Simulation summary

| Formula | Case | Method | Remark | BO_Mayer(Si–C) of the forming bond |
|---|---|---|---|---|
| transition state of the gas-phase reaction HfCpCl3 + cyclo[OSiH2OSiH2OSiH2] → Hf(OSiH2OSiH2OSiH2(cyclo[CHCHCHCHCH]))Cl3 | singlet path; second reactant: a molecular model of a siloxane ring of three Si; surface modeled: silica | ωB97X-D3(BJ) | another of the model's groups binds in the highest saddle, which may lie too low | 0.33 |